| Crystal | System | Method | Remark | Change in standard Gibbs free energy at 25 °C [kJ mol⁻¹] |
|---|---|---|---|---|
| aqueous conversion of [In(C7H5O3)(OH)(H2O)4]⁺ (octahedral, singlet, ligand bound by 1 carboxyl O, protonated at phenolic O) to [In(C7H5O3)(OH)(H2O)3]⁺ (octahedral, singlet, ligand bound by 2 carboxyl O, protonated at phenolic O) | balanced by liquid water; ligand, in any protonation state: salicylate | PBE0-D3(BJ)/SMD//B3LYP-D4 with no outer waters | not checked against measurements | 2.9 |